{"formula": "ScSrP", "case": "thin (100)-oriented layer, roughly 10 angstroms thick, using the ordered phase's crystallographic axes, outermost scandium atoms replaced by zirconium", "xc": "PBEsol", "mean distance to the nearest neighbour [Å]": 2.780, "height between the outermost atoms [Å]": 8.486, "distance from a replaced site to the nearest atom of the rest of the film [Å]": 2.524}
{"formula": "CaSr2Ba3", "sg": "Cmmm, No. 65", "case": "(100) facet, 9.9-Å-thick slab", "xc": "r2SCAN", "mean distance to the nearest neighbour [Å]": 4.100, "distance between the film's outermost nuclei [Å]": 6.790, "shortest distance between two atoms [Å]": 3.955}
{"formula": "AlPtCa", "sg": "P4/nmm, No. 129", "case": "(100) facet, 4.2-Å-thick slab", "xc": "r2SCAN", "mean distance to the nearest neighbour [Å]": 2.569, "distance between the film's outermost nuclei [Å]": 3.020, "shortest distance between two atoms [Å]": 2.434}
{"formula": "Mn3Zn2Ga2", "sg": "C2/m", "case": "(100) surface, 9.0 Å film", "xc": "PBEsol", "mean distance to the nearest neighbour [Å]": 2.519, "distance between the film's outermost nuclei [Å]": 8.124, "shortest distance between two atoms [Å]": 2.502}
{"formula": "Ti2ScKO6", "sg": "C2/c, No. 15", "case": "(001) facet, 11.7-Å-thick slab", "xc": "HSE06", "mean distance to the nearest neighbour [Å]": 1.895, "distance between the film's outermost nuclei [Å]": 9.995, "shortest distance between two atoms [Å]": 1.764}
{"formula": "Ti3Ba2Se8", "sg": "C2/m, No. 12", "case": "(110) facet, 6.6-Å-thick slab", "xc": "r2SCAN", "mean distance to the nearest neighbour [Å]": 2.562, "distance between the film's outermost nuclei [Å]": 4.483, "shortest distance between two atoms [Å]": 2.338}
{"formula": "PtNb8", "case": "thin (110)-oriented layer, approximately 14 Å thick, with Ta on the outermost Nb sites", "xc": "PBEsol", "mean distance to the nearest neighbour [Å]": 2.766, "height between the outermost atoms [Å]": 11.23, "distance from a replaced site to the nearest atom of the rest of the film [Å]": 2.747}
{"formula": "MnFe2Ga", "sg": "Immm", "case": "(010) surface, 8.0 Å film", "xc": "PBEsol", "mean distance to the nearest neighbour [Å]": 2.411, "distance between the film's outermost nuclei [Å]": 6.467, "shortest distance between two atoms [Å]": 2.345}